With rev-vdW-DF2, we obtain for the reaction SiF(CH3)2* → SiFCH3* + CH3* on Mo(110) (remark: this method missed its lab check) an energy barrier for the surface reaction from the adsorbed initial state of 0.50 eV.
With r²SCAN, we obtain for ZrO2 (polar orthorhombic, No. 29) doped with Sc on 3.12% of cation sites and F on 1.56% of anion sites (unstressed, one Zr31ScO63F SQS, uniform polarization inversion, SA-type oxygen displacement across the cation planes, Pbcm structure on the path) (remark: the same calculation in r2SCAN+rVV10 missed its lab check; real films switch at far lower fields) a forward intrinsic coercive field (maximum-slope estimate from the switching path) of 14.3 MV/cm and an ideal coercive field from the steepest point of the switching energy profile, backward of 14.3 MV/cm.
With r2SCAN on r2SCAN+rVV10 geometries, we obtain for a surface Ni atom (bonded to 6 Al and 4 Ni, and to Si of the adsorbate; 0.2 Å below the adsorbate-free surface's top heavy atom) beside intact adsorbed SiF4 on clean NiAl(110) (at a coverage of 1.08/nm²) (remark: partly dissociated, with a bond stretched by over 18%) a Bader charge on Ni in the ground state of -1.96 e and a Bader charge of Ni with the core hole (hole charge included) of -1.19 e.
Calculations on the gas-phase dissociation Mg(NH2)(NEt2) → Mg(NEt2) + NH2 with r2SCAN-D4//ωB97X-D3(BJ) (remark: not checked against measurements) yield a dissociation energy at 0 K of 3.38 eV.